Calculated properties

We ran DFT (PBEsol) on tetragonal Ca$_4$La$_2$AlInO$_2$ (I4/mmm, #139) and found that its atomic volume is 23 Å³/atom. We ran PET-OMat-S (machine-learned potential) on tetragonal VNi$_6$Sn (P4/mmm, #123) and found that its B$_0$ is 180 GPa. When tetragonal Ti$_4$AuAg (P4/mmm, #123) is calculated with hybrid DFT (HSE06) (remark: without LO-TO splitting), the highest optical phonon frequency at Γ is 314 1/cm. We ran DFT (PBEsol) on rhombohedral VCrO$_2$ (R$\bar{3}$m, #166) (remark: not the ground state) and found that its formation enthalpy is -1.6 eV/atom.